Calculated properties

crystal	space group	system	functional	result
cubic TiFe$_{2}$Ir	#216	-	PBEsol	a-axis lattice constant 5.912 Å
AlB2-type YB$_{2}$	#191	point defect Bi$_\text{Y}$, site fraction 1/8	HSE06	substitutional energy 4.15 eV
tetragonal NbMoNi$_{14}$	#123	-	PBEsol+DMFT	max. long-lived d moment (PM state) 0.501 μB; max. d-shell μ$_{inst}$ 1.782 μB
trigonal GaAl$_{2}$P$_{3}$(10$\bar{1}$0) surface	#157	11.6-Å-thick slab	HSE06	EA 3.71 eV
trigonal K$_{2}$CuIrH$_{6}$(11$\bar{2}$0) surface	#164	8.4-Å-thick slab	vdW-DF3-opt1	EA 2.47 eV
SiSSe	P-1	As substituting for S, 1 in 12	r2SCAN+D3(BJ)	total magnetic moment per cell 1 μB; maximum spin magnetic moment on a single atom 0.387 μB
epsilon-TaN	#189	point defect Li$_\text{Ta}$ (6-fold site), site fraction 1/18	HSE06	substitutional energy 2.11 eV
Mg5Ni	P4/mmm	-	MVS	near-Fermi-level density of states (DOS, window half-width ≈ 0.2 eV) 0.349 states/eV per atom